First-principles data

(101) surface of α-cristobalite SiO$_{2}$ with a single-silanol density of 4.9 nm⁻², O atom (in Cl3H2HfO3Zr; bonded to H, Zr and Hf) of the adsorbed product of the step Zr-O-H* + HfCl4 → Zr-O-HfCl3* + HCl (earlier: ZrCl4 binds at O-H and loses Cl as HCl, then H2O replaces the grafted group's Cl with OH, releasing HCl (three times)), adsorbed at an areal density of 0.61/nm² | r2SCAN+rVV10 (remark: the product may have lower forms) | oxygen–hydrogen bond length 0.96 Å | oxygen–zirconium bond length 2.11 Å | oxygen–hafnium bond length 2.17 Å | vertical position with respect to the top non-H surface atom prior to adsorption 2.4 Å
Al$_{2}$O$_{3}$ (amorphous, 7.2 surface OH per nm²), surface O atom (bonded to H and Al, and to B of the adsorbate; 0.1 Å below the adsorbate-free surface's top heavy atom) beside intact adsorbed BCl3, adsorbed at an areal density of 0.90/nm² | r2SCAN+rVV10 (remark: one small patch, and a learned potential made the glass; the surface is metastable, as it has a lower form; a bond of the surface opens) | oxygen–hydrogen bond length 0.97 Å | oxygen–aluminum bond length 1.86 Å | O–B bond length to the adsorbate 1.49 Å
hydroxylated monoclinic HfO2(-111), with 2.3 terminal OH and 2.3 bridging OH per nm², surface O atom (bonded to H and Hf, and to Ga of the adsorbate; accepting an H bond from O; 0.1 Å above the adsorbate-free surface's top heavy atom) beside intact adsorbed GaMe3, coverage 0.76 per nm² | r2SCAN+rVV10 | oxygen–hydrogen bond length 0.96 Å | oxygen–hafnium bond length 2.13 Å | O–Ga bond length to the adsorbate 2.07 Å | length of the hydrogen bond accepted from oxygen, measured between H and the acceptor 1.98 Å
InGaZnO$_{4}$ (amorphous, 6.9 surface OH per nm²), O atom (bonded to H and C; accepting an H bond from O, donating an H bond to O) of intact adsorbed HCOOH, adsorbed at an areal density of 0.86/nm² | r2SCAN+rVV10 (remark: one small patch, and a learned potential made the glass; the surface is metastable, as it has a lower form) | oxygen–hydrogen bond length 1.12 Å | oxygen–carbon bond length 1.28 Å | length of the hydrogen bond accepted from oxygen, measured between H and the acceptor 2.27 Å | H···acceptor distance of the hydrogen bond donated to O 1.30 Å | vertical position with respect to the top non-H surface atom prior to adsorption 0.3 Å